Crystal, Symmetry, Case, Functional, Remark, On-site force constant of Fe (softest direction) [eV/Å²], On-site force constant of Fe (intermediate direction) [eV/Å²], On-site force constant of Fe (stiffest direction) [eV/Å²]
zinc indium gallium oxide (ZnInGaO4), R3m, "Fe dopant on an In site, ordered configuration, +1 charge state, 4 unpaired spins", DFT-HSE06, its small supercell probably lowers the symmetry, 10.6, 18.6, 21.0